Computed values

r2SCAN meta-GGA gives a (001)-oriented surface of DyNi₂P₂ [I4/mmm, #139] (top layer half a layer of Dy, then P) an outward shift δz of outer Dy atoms with respect to mid-slab of -0.26 Å.
HSE06 hybrid DFT predicts that a random alloy of Ca₂Ge₀.₇₅Si₀.₂₅O₄ [Pnma, #62] has a calculated Eg^SOC of 5.52 eV, a calculated direct gap Eg^dir of 5.70 eV and a calculated band-gap bowing of 0.34 eV.
r2SCAN meta-GGA predicts that a (111)-oriented surface of Mg₃Ru₂ [P4₁32, #213] (top layer 3 Ru, then Ru) has a workfunction of 4.07 eV.
HSE06 hybrid DFT predicts that a lanthanum–yttrium defect pair (La_{Zr}–Y_{Zr}) in zircon (ZrSiO₄) (remark: a lower state of La_Zr–Y_Zr(+1) may be missing; shallow levels aren't counted) has a q_max (most positive stable charge) of 1 e.
r2SCAN with HSE06 band edges gives a germanium self-interstitial in clinoenstatite-type MgGeO₃ (Δμ at the growth limit of lowest defect ΔHf) (remark: further charges may be stable) a midgap formation energy of 4.29 eV.
r2SCAN meta-GGA gives the (110) surface of double perovskite Ba2YBiO6 [Fm-3m] (ending in half a plane of O over half a plane of O and Ba2YBiO2, from the bulk band edges) an ionization energy of 6.31 eV.
HSE06 hybrid DFT predicts that a vacancy–vacancy defect pair (V_{Zn}–V_{Zn}) in InGaZnO₄ [P2/m, #10] (compositionally ordered alloy) (remark: v_Zn–v_Zn can rearrange into a lower defect) has a charge-state transition level (-/3-) referenced to the VBM of 2.03 eV and a charge-state transition level (-/3-) under the CBM of 0.96 eV.
r2SCAN+rVV10 gives a (001)-oriented surface of CuCd₂GaSe₄ [I4̄2m, #121] (top layer half a layer of Cd, then 2 Se, from the bulk band edges) a CBM depth below vacuum of 4.30 eV.
r2SCAN meta-GGA predicts that a (210)-oriented surface of RbH₂PO₂ [Pnma, #62] (top layer H, then O) has a γ_surf of 0.13 J/m².
r2SCAN+rVV10 predicts that ordered Mg₀.₅Hg₀.₅Cl₂ [C2/m, #12] has an overall nucleus-to-nucleus thickness of the 2D sheet of 2.90 Å, a centre-to-centre layer separation in the crystal of 5.81 Å and a shortest interlayer contact of 3.60 Å.
r2SCAN meta-GGA predicts that a (001)-oriented surface of CaYAgZn [P4mm, #99] (top layer half a layer of Ca, then Zn) has a workfunction of 2.40 eV.
r2SCAN meta-GGA gives a self-trapped hole in Hf₃SnO₈ [P2, #3] an EST of 0.74 eV, an energy level above the valence band maximum of 1.98 eV, a lattice distortion energy of 1.24 eV and an activation energy for hopping of 0.39 eV.
DD-RSH-CAM predicts that the oxygen vacancy in La₂OSeF₂ [R3̄m, #166] (remark: further charges may be stable) has a charge-state transition level (2+/+) referenced to the VBM of 2.52 eV, a charge-state transition level (2+/+) under the CBM of 1.99 eV, a charge-state transition level (+/-) referenced to the VBM of 3.59 eV, a charge-state transition level (+/-) under the CBM of 0.92 eV, a charge-state transition level (-/2-) referenced to the VBM of 4.12 eV and a charge-state transition level (-/2-) under the CBM of 0.39 eV.
r2SCAN+rVV10 gives a (0001)-oriented surface of HfW₂O₈ [P3̄m1, #164] (top layer O, then W, from the bulk band edges) a CBM depth below vacuum of 5.15 eV.
HSE06 hybrid DFT gives a fluorine–fluorine defect pair (Fᵢ–Fᵢ) in zincblende Si₀.₅Ge₀.₅ (compositionally ordered alloy) (remark: F_i–F_i(0) can rearrange into a lower defect; F_i can rearrange into a lower defect) a pairing energy for EF at midgap (positive means attraction) of 0.81 eV, a pairing energy for EF at the CBM (positive means attraction) of -0.29 eV and a pairing energy for neutral defects (positive means attraction) of 1.90 eV.
r2SCAN meta-GGA predicts that the (101) surface of Zn2SnGeP4 [I-4] (ending in Zn over P) has a workfunction of 5.05 eV.
r2SCAN meta-GGA gives a neutral Zr vacancy in orthorhombic-I ZrO2 [Pbca] (Zr-rich) an unrelaxed defect formation energy of 18.66 eV and a change in net magnetisation of 2 Bohr magnetons.
r2SCAN meta-GGA gives a (0001)-oriented surface of CaNi₃ [R3̄m, #166] (top layer half a layer of Ni, then Ca) a half the trace of the surface stress tensor (tensile positive) of 2.6 N/m.
r2SCAN meta-GGA predicts that a (010)-oriented surface of AlNbO₄ [P2/c, #13] (top layer 2 O, then Al) has an outward shift δz of outer O atoms with respect to mid-slab of 0.01 Å.
r2SCAN meta-GGA gives a (101)-oriented surface of Li₂EuGeS₄ [I4̄2m, #121] (top layer half a layer of Eu, then S) a γ_surf of 0.61 J/m².
r2SCAN+rVV10 with HSE06 band edges predicts that a nitrogen substitutional on oxygen in anti-Ruddlesden-Popper Ca₄Sb₂O [I4/mmm, #139] (Δμ at the growth limit of lowest defect ΔHf) has a defect formation energy of the 0 charge state for EF at the valence band edge of 0.51 eV and a defect formation energy of the -1 charge state for EF at the valence band edge of 0.53 eV.
r2SCAN meta-GGA gives the (100) surface of Ba2YCu5S6 [C2/m] (ending in Ba over S) an outward shift δz of outer Ba atoms with respect to mid-slab of -0.75 Å.
r2SCAN meta-GGA predicts that a (001)-oriented surface of PuWC₂ [Pnma, #62] (top layer C, then W) has a local magnetic moment of the topmost Pu atoms of 4.45 Bohr magnetons.
r2SCAN meta-GGA gives a (111̄)-oriented surface of Na₂PdF₄ [P2₁/c, #14] (top layer F, then F and F, from the bulk band edges) an ionization energy of 5.86 eV.
DD-RSH-CAM predicts that hydrogen in an interstitial position in ordered Mg₀.₅Zn₀.₅Se [Cm, #8] has a charge-state transition level (+/-) referenced to the VBM of 2.19 eV and a charge-state transition level (+/-) under the CBM of 1.59 eV.
r2SCAN+rVV10 with HSE06 band edges gives a nitrogen substitutional on tellurium in AgMg₂GaTe₄ [I4̄2m, #121] (Δμ at the growth limit of lowest defect ΔHf) (remark: further charges may be stable) a midgap formation energy of 2.18 eV.
HSE06 hybrid DFT gives silver interstitial migration in rhombohedral LaAlO₃ (+2 charge state, unpaired electrons: 1) (remark: this method missed its lab check) a migration energy for three-dimensional diffusion of 1.73 eV.
HSE06 hybrid DFT gives the (001) surface of Bi3O2S3 [I4/mmm] (ending in S over Bi, from the bulk band edges) a CBM depth below vacuum of 4.15 eV.
r2SCAN meta-GGA predicts that a dilute Al solute in TiVN₂ [P4/mmm, #123] (remark: it replaces V) has an enthalpy of dissolution per solute atom at saturation of 0.59 eV and a solute-induced volume change of -1.1 Å³ per solute atom.
r2SCAN meta-GGA gives a random alloy of Co₂₁Ga₀.₅Ti₁.₅B₆ [Fm3̄m, #225] a ΔH_mix of -0.4 meV/atom, a mixing enthalpy interaction parameter of -0.033 eV per shared site, a total spin moment per atom of 0.90 μB/atom, a volumetric mass density of 8.29 g/cc and a relative volume deviation from Vegard's law of 0.0 %.
r2SCAN meta-GGA predicts that a random alloy of CoFeMnAl [Fm3̄m, #225] (remark: The cell didn't keep the structure that is given, since it was strained by 4%, so its values are those of a distorted form) has an average magnitude of the local Co spin moment (atomic spheres) of 1.34 Bohr magnetons, an average magnitude of the local Fe spin moment (atomic spheres) of 2.64 Bohr magnetons, an average magnitude of the local Mn spin moment (atomic spheres) of 3.19 Bohr magnetons and an average magnitude of the local Al spin moment (atomic spheres) of 0.12 Bohr magnetons.
r2SCAN with HSE06 band edges predicts that the oxygen vacancy in Bi₂CuSbO₆ [P2₁/c, #14] (Wyckoff position 4e at (0.33, 0.72, 0.44)) (remark: further charges may be stable) has a charge-state transition level (2+/0) referenced to the VBM of 1.13 eV and a charge-state transition level (2+/0) under the CBM of 1.74 eV.